Computed values

CoSi₂ deposition on silicon-terminated CoSi₂(111) by thermal ALD with alternating pulses of Co[MeC(NMe)2]2 (first) and SiH₃Cl, doses: 10 Pa for 2 s then 100 Pa for 10 s, with 5 s purges, Me-amd: N,N'-dimethylacetamidinate; a mean-field microkinetic model on optB88-vdW//rev-vdW-DF2 (worse than guessing on published processes) (remark: this model missed its lab check; growth from the precursor alone may be false; the precursor already loosens a ligand as it lands; the model has no sink for the precursor's carbon, so any that stays limits growth; some by-products' volatility is assumed; saturation is unsure, as dense layers rebuild the surface; self-limited growth; the amount may depend on the film's assumed reach); net number of Co atoms deposited per unit area per cycle at 300 °C 24 atoms/nm²; net number of Si atoms deposited per unit area per cycle at 300 °C 49 atoms/nm²